DFT results

Compound  Symmetry  System  Method  Remark  Ordinary RH (B ∥ a, B → 0, 295 K) [×10⁻¹⁰ m³/C]  Ordinary part of the weak-field Hall coefficient at 295 K for H//c (RH < 0 if electron-like) [×10⁻¹⁰ m³/C]  low-field ordinary Hall constant at 295 K, averaged over field directions (positive if hole-like) [×10⁻¹⁰ m³/C]
lutetium copper antimonide (LuCuSb₂)  P4/nmm, #129  DFT-r2SCAN optimised crystal structure  PBEsol + Boltzmann transport with a constant relaxation time  the same calculation in r2SCAN missed its lab check on Hall coefficients for a constant mean free path; the mean Hall coefficient's sign depends on the scattering that is assumed; so anisotropic that a polycrystal's value can lie far from the mean  -4.10  0.597  -2.54